First-principles data

r2SCAN+rVV10//rev-vdW-DF2 predicts that a layer of adsorbed SiH3 on silicon-terminated TaSi2 (10-12) (lateral cell area: 1.53 nm²) (remark: not checked against measurements; at best metastable in rev-vdW-DF2) has a mean formation energy per adsorbate (6.5 per nm², against SiH4(g) and H2(g)) of -0.73 eV.
PBE0-D3(BJ)/SMD//B3LYP-D4 gives the Si-Si cleavage reaction between F⁻(aq) and the Si(SiH3)2(OH)-SiH3 cluster model of silicon (1 further explicit water, etchant at 1 mol/L, associative path) (remark: this method missed its lab check; in ωB97M-V/SMD it lies below a neighboring minimum, so is no barrier from that side; with so few waters the separated reactants lie too high, so the etchant seems too reactive) a Gibbs energy of the third transition state relative to the separated reactants (H transfer, 25 °C) of 16.7 kJ/mol.